First-principles data

rev-vdW-DF2 predicts that decomposition of adsorbed Rh(CH2CHCH2)3 to adsorbed Rh(CH2CHCH2)2 and adsorbed CH2CHCH2 on the Rh(111) surface (remark: this method puts whole depositions too far uphill) has a reaction energy at infinite separation of the adsorbed species of -2.51 eV.
DD-RSH-CAM predicts that Ta at an interstitial site (Ta_i) in argutite (germanium dioxide) (remark: a lower state may be missing; spin-orbit coupling matters here, and is left out; less sure for a partly filled d or f shell; the host's gap may be too wide; this method missed its lab check) has an E(+3/+1) - E_VBM of 4.43 eV and an E_CBM - E(+3/+1) of 0.80 eV.
DD-PBE0 on HSE06 geometries gives B replacing Si (B_Si) in zircon-type hafnium silicate (charge +1, spin 1, about C2v symmetry, nucleus: Hf with 8 O at 2.05 to 2.32 Å, 2.32 Å from the atom with the most spin, mean of 2 alike) (remark: a lower, rearranged state exists) a net spin within the atom's Voronoi cell of -0.007 electrons.
PBEsol on HSE06 geometries predicts that a Si vacancy (V_Si) in beta-silicon nitride (charge -1, spin 1/2, about C1 symmetry, nucleus: Si with 4 N at 1.69 to 1.75 Å, 1.69 Å from the atom with the most spin) (remark: the isotropic part lacks core polarization) has an isotropic hyperfine constant a(²⁹Si) of 20.0 MHz and an anisotropic part b of the silicon-29 hyperfine interaction (where A∥ = a + 2b) of -1.13 MHz.
harmonic transition-state theory on r2SCAN+rVV10//rev-vdW-DF2 gives *SiH3 → *SiH2 + *H on Mo5Si3(110) (Si-terminated) (remark: the same calculation in rev-vdW-DF2 missed its lab check on barriers) a log10(kf/s⁻¹) at 200 °C of 7.1, a log10(kf/s⁻¹) at 300 °C of 8.1, a log10(kf/s⁻¹) at 400 °C of 8.8 and a log10(k_rev/s⁻¹) at 300 °C, per site at unit coverages of 7.6.
DFT-PBEsol gives polar orthorhombic (Pca21) ZrO2 with Mg on 3.12% of the cation sites and W on 3.12% of the cation sites (stress-free, one quasi-random Zr30MgWO64 cell, single domain, axis 1 the long one and 3 along the polarization as counted from fluorite) (remark: not checked against measurements) an e33 of -1.63 C/m2, an e31 of -1.95 C/m2, an e32 of -1.85 C/m2, an e15 of -0.31 C/m2 and an e24 of 0.76 C/m2.
HSE06 on r2SCAN+rVV10 geometries gives Pca2₁ ZrO2 with 6.25% Y on cation sites, compensated by vacancies on 1.56% of O sites ((001) film at +1% biaxial strain, one quasi-random Zr30Y2O63 cell, uniform polarization reversal through the tetragonal structure) (remark: not checked against measurements; the tetragonal structure is no minimum here, so the path may pass by others) a switching barrier Eb of 34.6 meV per formula unit.
detailed balance with unit sticking on optB88-vdW//rev-vdW-DF2 predicts that HCHO adsorbed on Si/Ti-terminated C54-TiSi2(131) (axes a < b < c) (remark: the same calculation in rev-vdW-DF2 missed its lab check on binding energies) has a log10(kd/s⁻¹) for desorption at 200 °C of -6.8, a log10(kd/s⁻¹) for desorption at 300 °C of -2.7 and a log10(kd/s⁻¹) for desorption at 400 °C of 0.2.
PBEsol on rescaled r2SCAN geometries predicts that cubic ruthenium monosilicide (Pm-3m, #221) (remark: not checked against measurements) has a ballistic conductance per cross-sectional area of the bulk crystal for [011] transport at 300 K of 0.451 ×10¹⁵ S/m².
r2SCAN + transition-state theory predicts that a-In-Ga-Zn-O (In:Ga:Zn = 5:1:6) containing an H_i defect (162-atom sample no. 6) (remark: a learned potential made the glass; not checked against measurements) has a ratio of proton to deuteron diffusivity at 100 °C of 2.1, a ratio of proton to deuteron diffusivity at 200 °C of 1.7, a ratio of proton to deuteron diffusivity at 300 °C of 1.6 and a ratio of proton to deuteron diffusivity at 400 °C of 1.5.
r2SCAN+rVV10 gives a freestanding (001)-oriented HfO2 thin film 6 cation layers thick, cut from the ferroelectric orthorhombic Pca2_1 phase (polar axis c, 1×2 cell, with 2 × (OH⁻ added on the positive face and H⁺ added on the negative face), doped with 1 Ba for Hf and 1 O vacancy per 52 Å² cell, dopants in the outermost cation layer at the polarization's negative face) (remark: not checked against measurements; sensitive to the arrangement of H) a doping-induced change in the vacuum level difference (positive polar surface minus negative polar surface) of -0.57 eV.
DFT (r2SCAN) gives an O atom (bonded to 2 In and 1 Ga; 3.50 Å from the defect) at an O vacancy (charge 0; the missing O was bonded to 1 In and 2 Ga; nearest metals Ga at 1.6 Å, In at 2.2 Å, Ga at 3.1 Å, Ga at 3.7 Å and In at 3.8 Å) in a-InGaO (In:Ga = 1:1) (remark: such values missed their lab check; a learned potential made the glass) a ¹⁷O quadrupolar coupling constant C_Q of 5.29 MHz and a η (EFG) of 0.55.
PBEsol ΔSCF on r2SCAN+rVV10 geometries gives a C atom (in C8H20N2Si; bonded to 2 H, N and C; one of 4 alike) of reacted SiH2(NEt2)2 (split into C8H20N2Si (on Ru) and 2 × H (on Ru)) on clean Ru(0001) surface (coverage 0.63 per nm²) (remark: not checked against measurements; other products may be lower) a core-level C 1s binding-energy shift (relative to C bonded to 2 H, N and C in gaseous SiH2(NEt2)2, after adding the adsorbate-free surface's work function) of -0.84 eV.
DFT-PBEsol gives trigonal silica (P3_121, #152) (α-quartz structure, in shear on (11-20) along [0001], other stresses relaxed) (remark: the indices depend on the axes' setting, which may be turned 180° about c from the usual one) a true (Cauchy) shear stress when sheared by 1.4% of 0.62 GPa, a true (Cauchy) shear stress when sheared by 3.5% of 1.55 GPa, a true (Cauchy) shear stress when sheared by 7% of 2.89 GPa, a true (Cauchy) shear stress when sheared by 8.8% of 3.49 GPa and a true (Cauchy) shear stress when sheared by 9.6% of 3.64 GPa.
r2SCAN on r2SCAN+rVV10 geometries predicts that the reaction Si-N + H2O → Si-OH + H-N of one molecule with one Si-N bond in a-Si2N2O (at one 1.75 Å bond picked as typical, with the attacked Si bonded to 4 N, and the leaving N to 3 Si at angles of 90° and 151° to the bond) (remark: barely checked against measurements; a learned potential made the glass; other bonds change too; probably about 0.2 eV too low, to judge by coupled cluster on molecules; includes the molecule's move from another atom, where it may react more easily) has a barrier height from the molecule's lowest-energy configuration adjacent to the bond of 2.31 eV.
r2SCAN+rVV10 gives MeOH adsorbed on a free monolayer of h-BN (coverage 0.74 per nm², intact) a Bader charge on the adsorbate (net, positive for electron loss) of -0.02 e and an adsorbate-induced shift of the vacuum level of 0.35 eV.